Calculated properties

| formula | space group | functional | result | measured |
|---|---|---|---|---|
| Sc2WN4 | Pnma | DFT (r2SCAN) | crystal density 5.99 g/cm³; E_coh 6.48 eV atom⁻¹ | - |
| YGeO3 | P21/c | DFT (r2SCAN) | crystal density 4.83 g/cm³; decomposition energy (negative if stable) 178 meV/atom; E_coh 5.97 eV atom⁻¹ | - |
| In2WO3 | P-1 | DFT (r2SCAN) | crystal density 7.48 g/cm³; E_coh 5.06 eV atom⁻¹; DOS at E_F 0.08 per eV per atom | - |
| Ti2SnO4 | Pmma | r²SCAN+U+rVV10 | crystal density 5.02 g/cm³; decomposition energy (negative if stable) 67 meV/atom; DOS at E_F 0.12 per eV per atom | - |
| MgScN | P4/nmm | r²SCAN+rVV10 | crystal density 3.17 g/cm³; decomposition energy (negative if stable) 139 meV/atom; E_coh 4.97 eV atom⁻¹; DOS at E_F 0.15 per eV per atom | - |
| TiSO4 | P1 | r²SCAN+U+rVV10 | crystal density 2.64 g/cm³; decomposition energy (negative if stable) 86 meV/atom | - |
| ScVAsSe2 | P2/m | r²SCAN+rVV10 | crystal density 5.18 g/cm³; decomposition energy (negative if stable) 76 meV/atom; E_coh 4.79 eV atom⁻¹; DOS at E_F 0.24 per eV per atom | - |
| alpha-SnS | Pnma | r²SCAN+rVV10 | crystal density 5.10 g/cm³; E_coh 3.79 eV atom⁻¹ | density 5.08 g/cm³ (288 to 298 K), cohesive energy 682 kJ/mol, or 3.53 eV per atom (heats of formation) |
| Zr6AlGe | Cm | DFT (r2SCAN) | crystal density 6.37 g/cm³; decomposition energy (negative if stable) 35 meV/atom; E_coh 5.62 eV atom⁻¹; DOS at E_F 0.59 per eV per atom | - |
| CrNi2Ga2 | P4/nmm | DFT (r2SCAN) | crystal density 8.44 g/cm³; decomposition energy (negative if stable) 40 meV/atom; E_coh 3.98 eV atom⁻¹; DOS at E_F 0.37 per eV per atom | - |
| VCrGe2 | C2/m | DFT (r2SCAN) | crystal density 6.53 g/cm³; decomposition energy (negative if stable) 61 meV/atom; E_coh 4.09 eV atom⁻¹; DOS at E_F 0.37 per eV per atom | - |
| Fe3O4 | Ama2 | r²SCAN+U | crystal density 5.04 g/cm³; decomposition energy (negative if stable) 39 meV/atom | Fe3O4 (cubic, Fd-3m): density 5.17 g/cm³ (298 K) |